First-principles data

α-cristobalite SiO2(101) with 4.9 single silanols per nm², band of the Hf-O stretch of O bonded to C and Hf (mixed with the O-C stretch of CH3 bonded to O; 2 modes per cell) at the reacting site before the step O-Hf(OMe)3* + H2S → O-Hf(OMe)2(SH)* + MeOH (earlier: Hf(OMe)4 monomer binds at O-H and loses OMe as MeOH), 1.6 nm² cell by rev-vdW-DF2 -> mean length of the stretching bonds 1.963 Å